compound; system; method; remark; lower limit of the common logarithm of the Pt(111)-to-SiO2 uptake-rate ratio at 250 °C; lower limit of the common logarithm of the Pt(111)-to-SiO2 uptake-rate ratio at 400 °C; lower limit of the common logarithm of the Pt(111)-to-SiO2 uptake-rate ratio at 550 °C; upper bound of log_10(r_Pt(111)/r_SiO2), r = uptake rate, at 250 °C; upper bound of log_10(r_Pt(111)/r_SiO2), r = uptake rate, at 400 °C; upper bound of log_10(r_Pt(111)/r_SiO2), r = uptake rate, at 550 °C
clean Pt(111) vs. amorphous SiO2 with 4.1 OH/nm²; initial uptake of MoO2Br2 with no inhibitor, precursor at 10 Pa; transition-state theory on optB88-vdW//r2SCAN+rVV10 (no better than guessing on published processes); "r2SCAN+rVV10 missed its lab check on sticking probabilities; first steps on ideal surfaces, not a film's selectivity; one patch of a glass that a learned potential made; the limits are for a further step that takes 1 s or no time; the slab has a lower form; this approach missed its lab check on selectivity"; 2.2; -0.4; -2.5; 5.1; 5.0; 4.4